According to PBE-D3(BJ), microporous SiO2 (IZA code ATO) at 298 K under a pressure of 8 bar has an energy relative to the quartz analog of 8.5 kJ/mol per T.
According to PBE-D3(BJ), AFI-structured AlPO4 at a temperature of 310 K and a pressure of 6 bar has an energy relative to the quartz analog of 9.24 kJ/mol per T.